DFT results

- solid Ti(O2CtBu)3(OtBu), molecular lattice, space group P21, primitive-cell Z = 2: rev-vdW-DF2 mean Ti-O bond length 2.062 Å, shortest intermolecular H-H contact 2.14 Å, shortest intermolecular C-H contact 2.74 Å, shortest intermolecular O-C contact 3.22 Å
- solid Ti(C8H14NO2)2(OiPr)2 (C8H14NO2 has SMILES CCN(CC)C(=O)C=C(C)[O-]), molecular crystal, space group P21/c, 4 formula units per primitive cell, hypothetical packing copied from the Zr analogue: rev-vdW-DF2 mean Ti-O bond length 1.975 Å, shortest intermolecular C-H contact 2.75 Å, shortest intermolecular H-H contact 2.22 Å, shortest intermolecular O-H contact 2.54 Å, shortest intermolecular Ti-C contact 4.13 Å